DFT results

| Compound | System | Functional | Remark | Energy of mixing from W2MoReS8 and W2MoReSe8 as such sheets [meV/atom] |
|---|---|---|---|---|
| W2MoReSe7S | 2D sheet | DFT-PBEsol | doubtful: the cells may be in different spin or electronic states, so their differences needn't come from the stated change | 2.468 |